DFT results

InSeCl [Pnnm, #58] by HSE06+D3 -> total magnetic moment per atom 0.00 μ_B/atom
TiAlCaN3 [Cmcm, #63] by HSE06 -> total magnetic moment per atom 0.00 μ_B/atom
Sc3Se4 [I4/mmm, #139] by r2SCAN -> total magnetic moment per atom 0.00 μ_B/atom
Ca4TlPb3 [P4/mmm] by r2SCAN -> total magnetic moment per atom 0.00 μ_B/atom
calcite LuBO3 by r2SCAN -> total magnetic moment per atom 0.00 μ_B/atom
Rh3Y4 [R-3m, #166] by r2SCAN -> total magnetic moment per atom 0.00 μ_B/atom
L10 PdMn by r2SCAN -> total magnetic moment per atom 0.00 μ_B/atom
spinel MgRh2O4 [Fd-3m] by r2SCAN+U -> total magnetic moment per atom 0.00 μ_B/atom
Mg2NaBr5 [Cmcm, #63] by HSE06 -> total magnetic moment per atom 0.00 μ_B/atom
TlSb2O6 [P-31m, #162] by r2SCAN+rVV10 -> total magnetic moment per atom 0.00 μ_B/atom
LiSiAsO5 [P321] by r2SCAN -> total magnetic moment per atom 0.00 μ_B/atom
LiGa6Si [Imma] by r2SCAN+rVV10 -> total magnetic moment per atom 0.00 μ_B/atom
ordered MgCuSn0.5Ge0.5 [P-4m2, #115] by r2SCAN -> total magnetic moment per atom 0.00 μ_B/atom
CuCaO2 [Cmcm, #63] by r2SCAN+U+rVV10 -> total magnetic moment per atom 0.00 μ_B/atom
CaMg2Si4As6 [P312] by PBEsol -> total magnetic moment per atom 0.00 μ_B/atom
LaBiO2Se [Cmcm] by HSE06 -> total magnetic moment per atom 0.00 μ_B/atom